First-principles data

ScIn$_3$O$_6$ (R3, No. 146), calcium substitutional on scandium, substituted fraction x = 1/4
functional: r2SCAN
lattice constant a: 5.500 Å
lattice constant c: 14.63 Å
mean distance from the doped site to its 6 nearest neighbours: 2.313 Å
change in volume per atom: 1.555 %

Sn$_5$Si$_3$Ge$_2$ (R3m, No. 160)
functional: AM05+SOC
density of states within about 0.4 eV of the Fermi level: 0.170 states/eV per atom

In$_2$GaScN$_4$ (I$\bar{4}$, No. 82)
functional: LDA
theoretical band gap: 1.57 eV

C49-titanium disilicide, (001) facet, thickness t = 5.3 Å
functional: PBEsol
work function: 4.49 eV
measured: TiSi2 (Fddd): work function = 4.1 eV